| compound | symmetry | method | result |
|---|---|---|---|
| YNi2Sb2 | P4/nmm | r2SCAN meta-GGA | reflectance (450 nm) 47 %; reflectance (550 nm) 52 %; reflectance (633 nm) 53 %; reflectance (650 nm) 53 % |
| Zr2Ru5GeSi2 | P4/mbm, #127 | r2SCAN meta-GGA | states at the Fermi level per eV per atom of its element (Zr 4d) 0.46; states at the Fermi level per eV per atom of its element (Ru 4d) 0.26; states at the Fermi level per eV per atom of its element (Ge 4s) 0.006; states at the Fermi level per eV per atom of its element (Ge 4p) 0.043; states at the Fermi level per eV per atom of its element (Si 3p) 0.077 |
| Rb2YPaSe4 | P2/m | r2SCAN+rVV10 | mean Bader basin volume (Rb) 28.0 Å³; mean Bader basin volume (Y) 15.7 Å³; mean Bader basin volume (Pa) 23.2 Å³; mean Bader basin volume (Se) 37.5 Å³ |
| Zr3N2 | R-3m, #166 | r2SCAN meta-GGA | mean Bader charge (N) -1.93 e |
| Sr2MnTaO6 | I4/mmm | r2SCAN+U | mean Bader charge (Sr) 1.64 e; mean Bader charge (Mn) 1.88 e; mean Bader charge (Ta) 2.97 e; mean Bader charge (O) -1.36 e |
| MgNiF5 | C2/c, #15 | r2SCAN+U | electrons per atom (filled shells, Ni 3d) 7.8; band centre from the valence band top (filled shells, Ni 3d) -2.93 eV; electrons per atom (filled shells, F 2p) 5.7; band centre from the valence band top (filled shells, F 2p) -2.43 eV |
| Zr2Ni4AlSb | P-3m1 | r2SCAN meta-GGA | unscreened plasma energy of free electrons 3.45 eV; least unscreened plasma energy over polarisations 1.91 eV; lowest plasmon 15.44 eV; sunlight absorbed by an opaque piece 50 %; daylight through a 10 nm film 22 %; width of hyperbolic range 0.00 eV |
| K3GdSb2O6 | P-3m1, #164 | r2SCAN meta-GGA | Curie Weiss temperature -0.63 K |